With RPBE, we obtain for Ar migration by the interstitial mechanism in Co (space group Fm-3m) (ferromagnetic, at the highest saddle for diffusion in three dimensions, Ar next to 6 Co, host Co displaced off the lattice sites) a d_min(Ar-Co) of 2.11 Å, a distance from Ar to the nearest ideal Co lattice site (vacant) of 1.14 Å and an Ar jump distance of 1.26 Å.